Simulation summary

[r²SCAN ΔSCF on r²SCAN+rVV10 geometries] clean Ta(110), surface Ta atom (bonded to H and 10 Ta, and to C of the adsorbate; 0.1 Å above the adsorbate-free surface's top heavy atom; one of 3 alike) beside reacted InMe3 (split into CH3In (on Ta) and 2 × CH3 (on Ta)), coverage 0.81 per nm² (remark: its lab check passed, but had no case like this; other products may be lower): binding energy of the Ta 4f7/2 photoemission line (zero at the Fermi level, calibrated using one measured line) = 22.05 eV, E_B(Ta 4f7/2) − E_B(substrate Ta 4f7/2) = 0.48 eV, initial-state Ta 4f7/2 chemical shift referenced to the substrate signal = 0.58 eV, final-state (screening) contribution to the Ta 4f7/2 binding energy shift from the substrate line = -0.10 eV
[PBEsol ΔSCF on r²SCAN+rVV10 geometries] bare cubic TaN(100), distorted, surface Ta atom (bonded to 5 N, and to O of the adsorbate; 0.6 Å below the adsorbate-free surface's top heavy atom) beside intact adsorbed SiMe3(OMe), coverage 0.65 per nm² (remark: its lab check passed, but had no case like this; the thin slab distorts; the surface is metastable, as it has a lower form; the slab is probably too thin, so it may be 0.4 eV off; its calibration, in a metal, may not carry over; at best metastable, as a reacted form is lower): binding energy of the Ta 4f7/2 photoemission line (zero at the Fermi level, calibrated using one measured line) = 23.89 eV
[HSE06 ΔSCF on r²SCAN+rVV10 geometries] amorphous Ta₂O₅ surface with OH at an areal density of 4.7 nm⁻², surface Ta atom (bonded to 5 O, and to O of the adsorbate; 3.8 Å below the adsorbate-free surface's top heavy atom) beside intact adsorbed MeOH, coverage 0.79 per nm² (remark: its lab check passed, but had no case like this; one small patch, and a learned potential made the glass; the surface is metastable, as it has a lower form; its calibration, in a metal, may not carry over; less sure for a transition metal in a compound): BE(Ta 4f7/2) relative to E_vac of the surface prior to adsorption (single-line experimental calibration) = 30.95 eV
[r²SCAN ΔSCF on r²SCAN+rVV10 geometries] clean Ge(100)-p(2×2) with buckled dimers, Ta atom (in C8H24N4Ta; bonded to 4 N, and to Ge of the surface) of the adsorbed product of the step Ta(NMe2)5 → Ta(NMe2)4* + NMe2*, coverage 0.78 per nm² (remark: its lab check passed, but had no case like this; its calibration, in a metal, may not carry over; the product may have lower forms; less sure, as electrons probably drifted into a level that the hole pulls down; less sure for a transition metal in a compound): BE(Ta 4f7/2) relative to E_vac of the surface prior to adsorption (single-line experimental calibration) = 29.65 eV
[PBEsol ΔSCF on r²SCAN+rVV10 geometries] 2×1-reconstructed Si(100) slab with both atoms of every dimer singly Cl-terminated, Ta atom (in F5Ta; bonded to 5 F, and to Cl of the surface) of reacted TaF5 (turned into ClF5Ta (with Cl from the slab, on Si)), coverage 0.85 per nm² (remark: its lab check passed, but had no case like this; its calibration, in a metal, may not carry over; other products may be lower; less sure, as electrons probably drifted into a level that the hole pulls down; less sure for a transition metal in a compound): BE(Ta 4f7/2) relative to E_vac of the surface prior to adsorption (single-line experimental calibration) = 32.80 eV
[r²SCAN ΔSCF on r²SCAN+rVV10 geometries] bare C54-phase TiSi₂(001), Ta atom (bonded to 5 N) of intact adsorbed Ta(NMe2)5, coverage 0.64 per nm² (remark: its lab check passed, but had no case like this; the thin slab distorts; the surface is metastable, as it has a lower form; its calibration, in a metal, may not carry over; at best metastable, as a reacted form is lower; a charge-transfer final state, so the main line may lie higher; less sure for a transition metal in a compound): binding energy of the Ta 4f7/2 photoemission line (zero at the Fermi level, calibrated using one measured line) = 24.99 eV
[PBEsol ΔSCF on r²SCAN+rVV10 geometries] OH-terminated m-ZrO₂(001) (7.5 bridging OH nm⁻²), Ta atom (in C8H24N4Ta; bonded to 4 N, and to 2 O of the surface) of the adsorbed product of the step O-H* + Ta(NMe2)5 → O-Ta(NMe2)4* + HNMe2, coverage 0.93 per nm² (remark: its lab check passed, but had no case like this; its calibration, in a metal, may not carry over; the product may have lower forms; less sure for a transition metal in a compound): BE(Ta 4f7/2) relative to E_vac of the surface prior to adsorption (single-line experimental calibration) = 29.58 eV
[HSE06 ΔSCF on r²SCAN+rVV10 geometries] bare (0001) surface of α-Al₂O₃, Ta atom (bonded to 5 F, and to 3 O of the surface) of intact adsorbed TaF5, coverage 0.73 per nm² (remark: its lab check passed, but had no case like this; its calibration, in a metal, may not carry over; less sure, as electrons probably drifted into a level that the hole pulls down; less sure for a transition metal in a compound): BE(Ta 4f7/2) relative to E_vac of the surface prior to adsorption (single-line experimental calibration) = 33.48 eV